First-principles data

HSE06 on r2SCAN geometries run on amorphous InGaZnO4 of low density (4.75 g/cm³), H atom (neighbours Zn at 1.55 Å (which has 3 O); nearest O at 2.53 and 2.91 Å) at an O vacancy holding one H (charge -1; as H on metal; the missing O was bonded to 2 In and 1 Zn; nearest metals In at 2.1 Å, In at 2.1 Å, Zn at 2.2 Å, Zn at 2.7 Å and Zn at 3.6 Å) (remark: such values missed their lab check, which had only other elements; a learned potential made the glass; metals trap two of the electrons, and in HSE06 such forms are almost never as stable as charge +1) finished: ²H quadrupole coupling constant C_Q = 0.069 MHz, electric-field-gradient (EFG) asymmetry η = 0.06